compound & space group & functional & real part of the dielectric constant at a wavelength of 633 nm & imaginary relative permittivity (2nk) at 633 nm \\
\hline
HfZr2In & P4/mmm & r2SCAN & 0.00 & 22 \\
pyrite-type copper ditelluride & - & r2SCAN & 2.7 & 19 \\
SrYPt2As2 & P63/mmc & r2SCAN & -1.3 & 10 \\
TiTaC & P3m1 & r2SCAN & 7.7 & 19 \\